DFT results

Calculations on the reaction Cu(CH3CH(CH2)CH3)* → Cu* + CH3CH(CH2)CH3* on Al/Cu-terminated θ-CuAl2(101) with harmonic transition-state theory on rev-vdW-DF2 (remark: this method missed its lab check on barriers; a bond is so stretched that an adsorbate may be little more than its pieces; the surface itself rearranges; only an estimate, as no saddle converged) yield a log₁₀ of the forward rate constant k_f (s⁻¹) at 200 °C of 12.3, a log₁₀ of the forward rate constant k_f (s⁻¹) at 300 °C of 12.3 and a log₁₀ of the forward rate constant k_f (s⁻¹) at 400 °C of 12.3.